r2SCAN+rVV10 gives orthorhombic caesium lead bromide an effective mass of electrons of 0.70 m_e.

vdW-DF2 predicts that LiBiO2 in P4mm has an effective mass of electrons of 0.51 m_e.

PBE+D3(BJ) gives ordered Mg0.875Zn0.125O in No. 10 (at 3 GPa) an effective mass of electrons of 0.34 m_e.

GGA-PBEsol gives KLaSn2O6 in No. 123 an effective mass of electrons of 0.21 m_e.

DFT-LDA gives PbZrCO in No. 156 (remark: doubtful: the gap is so narrow that the bands may be inverted) an effective mass of electrons of 0.62 m_e.

GGA-PBE predicts that CaSc2Si2O8 in No. 165 has an effective mass of electrons of 0.56 m_e.

GGA-PBEsol gives B2PN in No. 115 (-1.6% equibiaxial strain in (001)) (remark: doubtful: the gap is so narrow that the bands may be inverted) an effective mass of electrons of 0.21 m_e.

DFT-LDA gives ZrSi5C4Ge2 in No. 146 an effective mass of electrons of 0.67 m_e.